Computed values

Within r2SCAN+rVV10 with HSE06 band edges, a face-centered cubic Ag(111)/hexagonal CdSe(0001)A Schottky contact (remark: this method failed a lab check: a barrier's change between two metals on one substrate) is found to have an electron barrier of 0.126 eV and a hole barrier of 1.33 eV. In experiments on Ag on CdSe, the Schottky barrier for electrons is 0.43 eV (298 K, vacuum-cleaved surface, photoresponse).

Within r2SCAN+rVV10 with HSE06 band edges, Rh(111) bonded to ZnGa2O4(001) is found to have an electron barrier of 1.38 eV.

a fcc Cu(111)/trigonal ZrSe2(0001) Schottky contact was studied in r2SCAN+rVV10 with HSE06 band edges (remark: this method failed a lab check: a barrier's change between two metals on one substrate), where its electron barrier equals 0.142 eV and its hole barrier equals 0.703 eV.

Within r2SCAN+rVV10 with HSE06 band edges, an orthorhombic Mo2C(010)/cubic BN(110) Schottky contact (remark: this method failed a lab check: a barrier's change between two metals on one substrate) is found to have an electron barrier of 3.26 eV and a hole barrier of 2.53 eV.

Pt(111) bonded to ZrO2-terminated BaZrO3(001) was studied in r2SCAN+rVV10 with HSE06 band edges, where its electron barrier equals 2.24 eV.

Within r2SCAN+rVV10 with HSE06 band edges, arsenene monolayer on a Pt(111) electrode (remark: this method failed a lab check: a barrier's change between two contacts, against spectra) is found to have an electron barrier of 0.907 eV and a hole barrier of 1.20 eV.

Pb(111) bonded to Mg-terminated KMgF3(001) was studied in r2SCAN+rVV10 with HSE06 band edges, where its electron barrier equals 4.28 eV.

Fm-3m Cu(100) on I4/mmm Nd2O2Te(103) was studied in r2SCAN+rVV10 with HSE06 band edges (remark: this method failed a lab check: a barrier's change between two metals on one substrate; 4f levels left out), where its electron barrier equals 0.913 eV and its hole barrier equals 1.26 eV.

Within r2SCAN+rVV10 with HSE06 band edges, a body-centered tetragonal In(001)/cubic Mg3NF3(100) Schottky contact (remark: this method failed a lab check: a barrier's change between two metals on one substrate) is found to have an electron barrier of 2.09 eV and a hole barrier of 3.40 eV.

Within r2SCAN+rVV10 with HSE06 band edges, a cubic TaIr3(100)/cubic LaP(100) Schottky contact (remark: this method failed a lab check: a barrier's change between two metals on one substrate) is found to have an electron barrier of -0.334 eV and a hole barrier of 0.408 eV.

Fm-3m HfC(100) on C2/m Lu2Si2O7(110) was studied in r2SCAN+rVV10 with HSE06 band edges (remark: this method failed a lab check: a barrier's change between two metals on one substrate), where its electron barrier equals 2.20 eV and its hole barrier equals 4.53 eV.

Within r2SCAN with hybrid band edges, an amorphous Ti0.7Sr0.3O1.7 gate dielectric on 4H-SiC (remark: a learned potential made the glass; this method failed a lab check: barrier for electrons) is found to have an electron barrier of -0.272 eV.